DFT results

When VW2CN2 (space group Amm2, #38) is calculated with r2SCAN, the cell volume per atom is 9.8 Å^3/atom.
We ran PET-OMAD-S+D3(BJ) (machine-learned potential) on SrBi2O4 (space group C2/m, #12) (+0.75% biaxial strain in the (100) plane) and found that its cell volume per atom is 16.7 Å^3/atom.